Simulation summary

Crystal; System; Method; Remark; Quadrupole coupling C_Q of ¹⁷O [MHz]; Field-gradient asymmetry η
glassy InGaZnO4; "O atom (bonded to 3 In and 1 Zn; 3.08 Å from the defect) at interstitial H (charge +1; as a hydroxyl; nearest metals Ga at 2.3 Å, Zn at 2.6 Å, In at 2.8 Å, In at 2.9 Å and In at 3.0 Å)"; r²SCAN; "such values missed their lab check; a learned potential made the glass; includes a lasting rearrangement of the glass"; -1.61; 0.61